Computed values

Calculations on the (101) face of tetragonal NaMgAs (P4/nmm) (Na termination above Mg, from the bulk band edges) with DFT-HSE06 yield an ionization potential of 3.73 eV.